formula & symmetry & method & result \\
\hline
monoclinic Au-In-Bi compound Au$_4$In$_2$Bi$_3$ & C2/m, #12 & r2SCAN+rVV10 & Im ε$_{inter}$ at ħω = 0.5 eV 116; Im ε$_{inter}$ at ħω = 0.75 eV 70; Im ε$_{inter}$ at ħω = 1 eV 57; Im ε$_{inter}$ at ħω = 1.25 eV 46; Im ε$_{inter}$ at ħω = 1.5 eV 34; Im ε$_{inter}$ at ħω = 2 eV 22 \\
trigonal gadolinium hafnium nitride (Gd$_2$HfN$_3$) & P$\bar{3}$m1, #164 & r2SCAN & Im ε$_{inter}$ at ħω = 3 eV 4.1; Im ε$_{inter}$ at ħω = 5 eV 5.0 \\
monoclinic tin niobium selenide (SnNb$_5$Se$_8$) & C2/m, #12 & r2SCAN & Im ε$_{inter}$ at ħω = 3 eV 10; Im ε$_{inter}$ at ħω = 5 eV 12 \\
rhombohedral La$_2$Pd$_6$GeB & R$\bar{3}$m, #166 & r2SCAN & Im ε$_{inter}$ at ħω = 0.5 eV 45; Im ε$_{inter}$ at ħω = 0.75 eV 29; Im ε$_{inter}$ at ħω = 1 eV 34; Im ε$_{inter}$ at ħω = 1.25 eV 24; Im ε$_{inter}$ at ħω = 1.5 eV 17; Im ε$_{inter}$ at ħω = 2 eV 17 \\
cubic Ba-Pd-Al compound BaPdAl & P2$_1$3, #198 & r2SCAN & Im ε$_{inter}$ at ħω = 3 eV 8.2; Im ε$_{inter}$ at ħω = 5 eV 3.1 \\
monoclinic Y$_6$C$_2$ON$_2$ & C2/m, #12 & r2SCAN & Im ε$_{inter}$ at ħω = 0.5 eV 12; Im ε$_{inter}$ at ħω = 0.75 eV 7.6; Im ε$_{inter}$ at ħω = 1 eV 8.4; Im ε$_{inter}$ at ħω = 1.25 eV 9.2; Im ε$_{inter}$ at ħω = 1.5 eV 9.2; Im ε$_{inter}$ at ħω = 2 eV 7.2 \\
orthorhombic Ca-Mg-Zn compound Ca$_5$MgZn$_6$ & Immm, #71 & r2SCAN & Im ε$_{inter}$ at ħω = 0.5 eV 91; Im ε$_{inter}$ at ħω = 0.75 eV 32; Im ε$_{inter}$ at ħω = 1 eV 17; Im ε$_{inter}$ at ħω = 1.25 eV 11; Im ε$_{inter}$ at ħω = 1.5 eV 8.3; Im ε$_{inter}$ at ħω = 2 eV 9.3 \\
NiPd3P2 & Ibam & r2SCAN & Im ε$_{inter}$ at ħω = 0.5 eV 69; Im ε$_{inter}$ at ħω = 0.75 eV 36; Im ε$_{inter}$ at ħω = 1 eV 23; Im ε$_{inter}$ at ħω = 1.25 eV 20; Im ε$_{inter}$ at ħω = 1.5 eV 20; Im ε$_{inter}$ at ħω = 2 eV 12 \\
hexagonal Sc-Co-Ni-Sn compound Sc$_3$Co$_2$NiSn$_3$ & P$\bar{6}$2m, #189 & r2SCAN & Im ε$_{inter}$ at ħω = 0.5 eV 12; Im ε$_{inter}$ at ħω = 0.75 eV 15; Im ε$_{inter}$ at ħω = 1 eV 25; Im ε$_{inter}$ at ħω = 1.25 eV 28; Im ε$_{inter}$ at ħω = 1.5 eV 25; Im ε$_{inter}$ at ħω = 2 eV 27 \\
MoNiPt2 & Pmmm & r2SCAN & Im ε$_{inter}$ at ħω = 3 eV 20; Im ε$_{inter}$ at ħω = 5 eV 8.6 \\
DyZnAl & P63/mmc & r2SCAN & Im ε$_{inter}$ at ħω = 0.5 eV 32; Im ε$_{inter}$ at ħω = 0.75 eV 13; Im ε$_{inter}$ at ħω = 1 eV 15; Im ε$_{inter}$ at ħω = 1.25 eV 29; Im ε$_{inter}$ at ħω = 1.5 eV 21; Im ε$_{inter}$ at ħω = 2 eV 11 \\
tetragonal strontium platinum gold germanide (Sr$_2$PtAu$_3$Ge$_4$) & P$\bar{4}$m2, #115 & r2SCAN & Im ε$_{inter}$ at ħω = 0.5 eV 56; Im ε$_{inter}$ at ħω = 0.75 eV 38; Im ε$_{inter}$ at ħω = 1 eV 30; Im ε$_{inter}$ at ħω = 1.25 eV 24; Im ε$_{inter}$ at ħω = 1.5 eV 14; Im ε$_{inter}$ at ħω = 2 eV 11 \\
rhombohedral Zr-Ir compound Zr$_3$Ir$_4$ & R$\bar{3}$, #148 & r2SCAN & Im ε$_{inter}$ at ħω = 3 eV 19; Im ε$_{inter}$ at ħω = 5 eV 14 \\
tetragonal Sc-Ti-Co-Rh compound ScTiCoRh & P4mm, #99 & r2SCAN & Im ε$_{inter}$ at ħω = 3 eV 19; Im ε$_{inter}$ at ħω = 5 eV 11 \\
orthorhombic Ba-Pt compound Ba$_2$Pt$_3$ & Cmce, #64 & r2SCAN & Im ε$_{inter}$ at ħω = 3 eV 12; Im ε$_{inter}$ at ħω = 5 eV 6.5 \\
Y6AuTe5 & C2/m & r2SCAN+rVV10 & Im ε$_{inter}$ at ħω = 0.5 eV 21; Im ε$_{inter}$ at ħω = 0.75 eV 22; Im ε$_{inter}$ at ħω = 1 eV 20; Im ε$_{inter}$ at ħω = 1.25 eV 16; Im ε$_{inter}$ at ħω = 1.5 eV 12; Im ε$_{inter}$ at ħω = 2 eV 7.1 \\